Simulation summary

We ran GGA-PBE on a (100) slab of LiCoAs in P4/nmm, tetragonal (thickness t = 3.8 Å) and found that its surface energy is 1.07 J/m2.
When a (110) slab of thortveitite-type cadmium pyroarsenate (thickness t = 16.7 Å) is calculated with GGA-PBEsol (remark: doubtful: it includes the strain energy of another functional's geometry), the surface energy is 0.51 J/m2.